First-principles data

Compound, Space group, System, Method, Atomic volume [Å³/atom]
Sn3S4Se2, P3m1, +1.2% biaxial strain in the (0001) plane, PBE+D3(BJ), 24
WNbO₅, "I4mm, #107", -, PET-OMAD-S (machine-learned potential), 18